Calculated properties

Compound, Space group, System, Method, Remark, Result
h-BN, P63/mmc, "Mg on B's site next to a vacancy of N, at the measured lattice, charge -1, spin 1/2, about Cs symmetry, nucleus: N with 3 B at 1.44 to 1.45 Å, 3.28 Å from the atom with the most spin, mean of 2 alike", DD-PBE0 on HSE06 geometries, -, ¹⁴N isotropic hyperfine coupling constant 1.66 MHz; dipolar hyperfine coupling T of ¹⁴N (A∥ = A_iso + 2T) 0.41 MHz; ¹⁴N quadrupole coupling constant e²qQ/h -0.15 MHz; spin density integrated over the atom's Voronoi cell 0.009 electrons
AlN (aluminium nitride), -, "pair made of Mg on the Al site and Ge on the Al site, charge +1, spin 1/2, about Cs symmetry, nucleus: N with 3 Al at 1.91 Å and 1 Mg at 2.20 Å, with the most spin", PBEsol on HSE06 geometries, -, ¹⁴N isotropic hyperfine coupling constant 8.42 MHz; dipolar hyperfine coupling T of ¹⁴N (A∥ = A_iso + 2T) 17.7 MHz; ¹⁴N quadrupole coupling constant e²qQ/h 2.78 MHz; spin density integrated over the atom's Voronoi cell 0.381 electrons
sinoite (disilicon dinitride oxide), -, "pair made of N on the O site and F on the O site, charge +1, spin 1/2, about Cs symmetry, nucleus: N with 3 Si at 1.68 to 1.74 Å, 2.64 Å from the atom with the most spin, mean of 2 alike", r2SCAN on HSE06 geometries, in a test radical the isotropic part was over 25% off the all-electron value, ¹⁴N isotropic hyperfine coupling constant 9.70 MHz; dipolar hyperfine coupling T of ¹⁴N (A∥ = A_iso + 2T) 2.98 MHz
wurtzite GaN, P63mc, "Mn on Ga's site next to P on N's site, charge 0, spin 2, about C3v symmetry, nucleus: N with 4 Ga at 1.98 to 2.01 Å, 2.65 Å from the atom with the most spin", DD-PBE0 on HSE06 geometries, -, ¹⁴N isotropic hyperfine coupling constant 0.99 MHz; dipolar hyperfine coupling T of ¹⁴N (A∥ = A_iso + 2T) 0.21 MHz; ¹⁴N quadrupole coupling constant e²qQ/h 0.49 MHz; spin density integrated over the atom's Voronoi cell 0.011 electrons
monoclinic HfO2, P21/c, "Ca on Hf's site next to N on O's site, charge +2, spin 1/2, on the O site with 3 Hf at a mean 2.08 Å, about C1 symmetry, nucleus: N with 2 O at 1.35 to 1.36 Å, 2 Hf at 2.38 to 2.60 Å and 1 Ca at 2.49 Å, part of the defect and with the most spin", DD-PBE0 on HSE06 geometries, -, ¹⁴N isotropic hyperfine coupling constant 38.3 MHz; dipolar hyperfine coupling T of ¹⁴N (A∥ = A_iso + 2T) 38.4 MHz; ¹⁴N quadrupole coupling constant e²qQ/h 4.97 MHz; spin density integrated over the atom's Voronoi cell 0.620 electrons
HfZrO4 (hafnium zirconate), No. 7, "pair made of N on the O site and N on the O site, polar orthorhombic phase, Hf and Zr in alternate (001) planes, charge -1, spin 1/2, on the O site with 2 Hf and 1 Zr at a mean 2.11 Å and the O site with 2 Hf and 2 Zr at a mean 2.19 Å, about C1 symmetry, nucleus: N with 2 Zr at 2.09 to 2.20 Å and 2 Hf at 2.11 to 2.18 Å, part of the defect, 2.84 Å from the atom with the most spin", PBEsol on HSE06 geometries, this charge is never the stable one, ¹⁴N isotropic hyperfine coupling constant 5.35 MHz; dipolar hyperfine coupling T of ¹⁴N (A∥ = A_iso + 2T) 4.85 MHz; ¹⁴N quadrupole coupling constant e²qQ/h -1.11 MHz; spin density integrated over the atom's Voronoi cell 0.098 electrons
beta-Si3N4, P63/m, "Ag on Si's site, charge -1, spin 1, about Cs symmetry, nucleus: N with 2 Si at 1.67 to 1.68 Å and 1 Ag at 2.08 Å, 2.08 Å from the atom with the most spin", HSE, -, ¹⁴N isotropic hyperfine coupling constant 22.5 MHz; dipolar hyperfine coupling T of ¹⁴N (A∥ = A_iso + 2T) 10.2 MHz; spin density integrated over the atom's Voronoi cell 0.398 electrons; spin-up minus spin-down s occupation in the atom's PAW sphere 0.021 electrons; PAW-sphere p spin population of the atom 0.277 electrons